Computed values

PBEsol ΔSCF on r2SCAN+rVV10 geometries run on clean monoclinic HfO2(001) slab, surface Hf atom (bonded to 5 O, and to O of the adsorbate; 0.8 Å below the adsorbate-free surface's top heavy atom) beside reacted O3 (split into O2 (on Hf) and O (on Hf and O)), coverage 0.95 × 10¹⁴ cm⁻² (remark: its lab check passed, but had no case like this; the surface is metastable, as it has a lower form; other products may be lower; less sure for a transition metal in a compound) finished: ΔE_B(Hf 4f7/2) relative to the substrate line = -0.11 eV
r2SCAN ΔSCF on r2SCAN+rVV10 geometries run on amorphous SiO2 with 4.1 OH per nm², Hf atom (bonded to 4 F, and to 2 O of the surface) of intact adsorbed HfF4, coverage 0.69 per nm² (remark: not checked against measurements; one small patch, and a learned potential made the glass; the surface is metastable, as it has a lower form; less sure for a transition metal in a compound) finished: Hf 4f7/2 binding energy shift relative to Hf bonded to 4 F in gas-phase HfF4 = -1.94 eV, ΔBE_initial(Hf 4f7/2) vs. Hf bonded to 4 F in HfF4(g) = -0.87 eV, Hf 4f7/2 final-state shift (screening part only) vs. Hf bonded to 4 F in HfF4(g) = -1.07 eV